DFT results

According to r2SCAN, K3YU2O9 (space group P-3m1) has a hole mass (in the ab plane) of 2.7 m_e and a hole mass (along c) of 1.8 m_e.
According to r2SCAN, LiRh3Si2 (space group P-3m1) has a unscreened plasma energy of free electrons of 4.81 eV, a lowest plasmon of 21.40 eV, a sunlight absorbed by an opaque piece of 49 %, a daylight through a 10 nm film of 30 %, a width of hyperbolic range of 0.00 eV and a mean interband ε2 from 800 to 2500 nm of 20.